[r2SCAN] tetragonal HfTa2C3 (I4/mmm) (remark: without LO-TO splitting): highest phonon wavenumber at q = 0 (without LO–TO splitting) = 646 cm⁻¹
[PBEsol] tetragonal YGaN2 (P-4m2): directionally averaged long-wavelength refractive index = 2.684
[SCAN] zinc-blende InP (F-43m): average electron effective mass = 0.07 m_e; vs expt.: electron mass = 0.079 m_e (band edge)
[PBEsol] CuAl2-type Ta2Ni: ρλ figure of merit for c-axis transport = 8.386 10⁻¹⁶ Ω m²